First-principles data

HSE06 run on a stack of amorphous SiO2 between Pt(111) electrodes, interface 2 (remark: one small model of the interface; run without spin; this method failed its lab check) finished: ΦBn = EC(oxide) − EF(metal) = 4.08 eV
PBEsol run on a stack of amorphous ZrO2 between TiN(001) electrodes, interface 1 (remark: one small model of the interface; the same calculation in HSE06 failed its lab check) finished: ΦBn = EC(oxide) − EF(metal) = 0.66 eV
r2SCAN run on a-HfO2 dielectric layer contacted on both sides by Pt(111), interface 1 (remark: one small model of the interface; the same calculation in HSE06 failed its lab check) finished: ΦBn = EC(oxide) − EF(metal) = 2.70 eV
r2SCAN run on a stack of amorphous Al2O3 between Pt(111) electrodes, interface 2 (remark: one small model of the interface; the same calculation in HSE06 failed its lab check) finished: ΦBn = EC(oxide) − EF(metal) = 2.13 eV
PBEsol run on a stack of amorphous SiO2 between W(110) electrodes with 1.8 more O per nm², interface 2 (remark: one small model of the interface; the same calculation in HSE06 failed its lab check) finished: ΦBn = EC(oxide) − EF(metal) = 2.19 eV
HSE06 run on a stack of monoclinic HfO2(001) between Ti3AlC(001) electrodes, interface 1 (remark: one small model of the interface; run without spin; this method failed its lab check) finished: ΦBn = EC(oxide) − EF(metal) = 0.85 eV
r2SCAN run on a-ZrO2 dielectric layer contacted on both sides by Pt(111), interface 1 (remark: one small model of the interface; the same calculation in HSE06 failed its lab check) finished: ΦBn = EC(oxide) − EF(metal) = 2.41 eV
HSE06 run on a-Al2O3 dielectric layer contacted on both sides by Ru(0001), interface 1 (remark: one small model of the interface; run without spin; this method failed its lab check) finished: ΦBn = EC(oxide) − EF(metal) = 2.42 eV
LAK run on TiN(001)/a-Al2O3/TiN(001) MIM stack with an additional O areal density of 5.2 nm⁻², interface 1 (remark: one small model of the interface; the same calculation in HSE06 failed its lab check) finished: ΦBn = EC(oxide) − EF(metal) = 3.18 eV
PBEsol run on stack of amorphous HfO2 and amorphous SiO2 between TiN(001) electrodes with 1.7 more O per nm², interface 2 (with the amorphous SiO2) (remark: one small model of the interface; the same calculation in HSE06 failed its lab check) finished: ΦBn = EC(oxide) − EF(metal) = 2.53 eV
HSE06 run on stack of monoclinic HfO2(010) between Mo(110) electrodes, interface 1 (remark: one small model of the interface; this method failed its lab check) finished: ΦBn = EC(oxide) − EF(metal) = 1.49 eV
HSE06 run on stack of monoclinic HfO2(010) between W(110) electrodes, interface 2 (remark: one small model of the interface; this method failed its lab check) finished: ΦBn = EC(oxide) − EF(metal) = 1.84 eV
r2SCAN run on a stack of amorphous HfO2 between TaN(001) electrodes with 4.8 more O per nm², interface 1 (remark: one small model of the interface; the same calculation in HSE06 failed its lab check) finished: ΦBn = EC(oxide) − EF(metal) = 1.32 eV
LAK run on a stack of amorphous SiO2 between Ru(0001) electrodes with 1.1 more O per nm², interface 2 (remark: one small model of the interface; the same calculation in HSE06 failed its lab check) finished: ΦBn = EC(oxide) − EF(metal) = 2.71 eV
HSE06 run on TaN(001)/a-Al2O3/TaN(001) MIM stack with an additional O areal density of 4.8 nm⁻², interface 1 (remark: one small model of the interface; this method failed its lab check) finished: ΦBn = EC(oxide) − EF(metal) = 1.53 eV
r2SCAN run on TiN(001)/a-Ta2O5/TiN(001) MIM stack with an additional O areal density of 5.2 nm⁻², interface 1 (remark: one small model of the interface; the same calculation in HSE06 failed its lab check) finished: ΦBn = EC(oxide) − EF(metal) = 1.09 eV